DFT results

- the reaction Ru(CH2CHCHCH2)(CO)3* → Ru(CO)3* + CH2CHCHCH2* on Ru(0001) precovered with 7.5 NH per nm², 1.59 nm² cell: optB88-vdW//rev-vdW-DF2 (remark: the same calculation in rev-vdW-DF2 missed its lab check on clean surfaces' barriers; a ligand is bound by another atom than usual; the layer has a lower arrangement that the search missed; no saddle, and the path may rise further) maximum energy along the proposed reaction path, relative to the adsorbed reactant 0.99 eV
- amorphous multicomponent oxide with In, Ga and Zn cations in a mole ratio of 1:1:2, mean spectrum of 8 random O atoms, pristine structure from quench run 5, 1 eV line broadening, absolute energy scale set by the measured peak of ZnO: LAK with a full core hole on r2SCAN geometries (remark: such values missed their lab check; a learned potential made the glass) O K-edge XANES onset energy at σ = 0.25 Mb 532.23 eV, O K-edge XAS centroid (528–548 eV) 538.46 eV, oxygen K-shell absorption peak energy E$_p$ (only peak) 534.8 eV
- clean Mo(110) surface, band of the C-C stretch of CH3 bonded to C (mixed with the rock of CH2 bonded to C and Ru; the higher in wavenumber of 2 such; one mode per cell) at the reacting site after the step Ru(dmbd)(CO)3 → Ru(dmbd)(CO)2* + CO* (dmbd = 2,3-dimethylbutadiene), 1.1 nm² supercell: rev-vdW-DF2 (remark: the product may have lower forms) average length of the stretching bonds 1.503 Å
- aqueous-phase Si–N bond scission via acidic hydrolysis with H$_3$O⁺ at the SiF$_2$-NH site of a SiF$_2$NH(SiH$_2$NH) ring cluster representing silicon nitride, 3 more waters included explicitly, 1 mol dm⁻³ etchant, proceeds directly with no adduct: ωB97M-V/C-PCM//B3LYP-D4 (remark: this method missed its lab check; rough, as its top isn't a saddle; ωB97M-V's Si-N barriers are far below those from measured etch rates) largest free energy barrier at 25 °C measured from the reactants or any preceding minimum 39.9 kJ/mol, base-10 logarithm of the per-bond Eyring rate in s⁻¹ at 25 °C and an etchant concentration of 1 mol L⁻¹ 5.8
- zinc-blende boron nitride, v$_\text{N}$ defect, M$_{tot}$ = 1 μ_B at q = 0, M$_{tot}$ = 0 μ_B at q = -1: DD-r2SCAN (remark: a lower electronic state was found; such values missed their lab check) Franck-Condon photoionization energy for electron release from charge -1 3.31 eV, vertical emission energy for radiative capture of a hole by the defect in charge state -1 3.37 eV, vertical photoionization energy for hole emission from charge state 0 6.64 eV
- H$_2$* on Al-terminated θ-CuAl$_2$(001) with 21.9 H* per nm² already present, 1.46 nm² surface supercell: rev-vdW-DF2 (remark: this method missed its lab check on clean surfaces; a stray imaginary mode, so a lower structure may lie near) adsorption energy ΔE$_{ads}$ (exothermic negative) -0.04 eV, adsorption energy penalty vs. the clean surface (positive = weaker binding) 0.01 eV
- interstitial H in amorphous In-Al-Zn oxide (In:Al:Zn = 3:1:2), charge -1, with H bonded to Zn at 1.70 Å, In at 2.03 Å, and 2.68 Å from the nearest O: r2SCAN (remark: a learned potential made the glass; this method's wavenumbers just missed their lab check) highest H vibrational frequency in the harmonic approximation 1429 cm⁻¹, Bader charge of H -0.48 e
- alpha-alumina, La$_\text{Al}$-Zn$_\text{Al}$ complex, charge 0, spin 1/2, about C1 symmetry, nucleus: Al with 6 O at 1.85 to 1.98 Å, 1.85 Å from the atom with the most spin: DD-PBE0 on HSE06 geometries integrated spin magnetization in the atom's Voronoi volume -0.006 electrons
- adatom of hydrogen on the NiAl(100) surface terminated by aluminum atoms, H at its most stable site, 1.5 atoms/nm²: RPBE on rescaled rev-vdW-DF2 geometries (remark: the same calculation in rev-vdW-DF2 missed its lab check on pure metals; the clean slab may be magnetic) E$_{ads}$(H) vs. ½ H$_2$(g) (exothermic if < 0) -0.45 eV
- amorphous multicomponent oxide with In, Ga and Zn cations in a mole ratio of 1:3:6, Ga atom (with a share of the trapped electrons; neighbours O at 1.87, 1.99, 2.00 and 2.07 Å; nearest metal Ga at 2.47 Å; 2.6 Å from the defect) at interstitial H (charge -1; as a hydroxyl; nearest metals Zn at 2.4 Å, In at 2.6 Å, Ga at 2.6 Å, Ga at 2.6 Å and Zn at 2.7 Å): r2SCAN ΔSCF (remark: not checked against measurements; a learned potential made the glass; metals trap two of the electrons, and in HSE06 such forms are almost never as stable as charge +1; without the cell's charged background, about 0.2 eV higher per unit of positive charge) Ga 2p core-level shift (CLS) from the mean Ga binding energy in the pristine film -0.36 eV
- low quartz (silica), Zr$_\text{Si}$-v$_\text{O}$ complex, M$_{tot}$ = 1 μ_B at q = +1, M$_{tot}$ = 0 μ_B at q = 0: DD-r2SCAN (remark: one charge is never the lowest (negative U)) ΔQ (+1/0) 2.50 amu^½ Å, largest single-atom relaxation between charge states +1 and 0 0.30 Å
- reaction Pt(CH2CHCH2)2* → Pt(CH2CHCH2)* + CH2CHCH2* on Si-terminated PtSi(011) (axes b < a < c) precovered with 3.8 CH3 per nm², 1.58 nm² surface supercell: harmonic transition-state theory on optB88-vdW//rev-vdW-DF2 (remark: the same calculation in rev-vdW-DF2 missed its lab check on clean surfaces' barriers; the layer rearranges into a higher form than its reference, and a lower one may exist; only an estimate, as no saddle converged; may be too fast, as any rise to the separated fragments isn't counted) log10 of the forward rate coefficient in s⁻¹ at 200 °C 10.3, log10 of the forward rate coefficient in s⁻¹ at 300 °C 10.9, log10 of the forward rate coefficient in s⁻¹ at 400 °C 11.3, base-10 logarithm of the reaction probability per incident gas molecule at 300 °C, if not blocked by the layer 0.0
- Si2N2O (space group Cmc21), interstitial Au, in the lowest form on its migration path: PBEsol (remark: not checked against measurements) V$_{rel}$ (q = +1, E$_F$ = VBM) -0.9 Å^3, relaxation volume in charge state +1 with the Fermi level at the conduction band minimum 9.5 Å^3
- borophosphosilicate glass (BPSG) with 3 B and 2 P atoms per 14 Si atoms (Si$_{28}$B$_6$P$_4$O$_{75}$ cell), reaction P-O + HCl → P-Cl + H-O of one molecule with one P-O bond, local environment of one typical 1.56 Å bond: 4 O around the attacked P, 1 P and 1 Si around the departing O, with a 147° bond angle at the latter: r2SCAN on r2SCAN+rVV10 geometries (remark: not checked against measurements; the glass is a bond-switching model) initial-state energy (molecule next to the bond) referenced to the free gas and the bare glass 0.30 eV
- tetragonal (P42/nmc) Hf0.5Zr0.5O2 with Y on 6.25% of the cation sites and H on 3.12% of the anion sites, stress-free, one quasi-random Hf15Zr15Y2O62H2 cell: r2SCAN+rVV10 (remark: not checked against measurements) polycrystalline bulk modulus in the Hill approximation 187 GPa, Hill-averaged shear modulus 63 GPa
- [Bi(C$_2$H$_3$O$_2$)(OH)(H$_2$O)$_4$]+ in aqueous media, pentagonal pyramidal, singlet, ligand bound by 1 carboxyl O; ligand, in any protonation state: acetate: B3LYP-D4/C-PCM with no outer waters O–H bond length for the most positively charged H 0.972 Å, zero point energy E$_{ZP}$ 417.4 kJ/mol, CN of Bi 6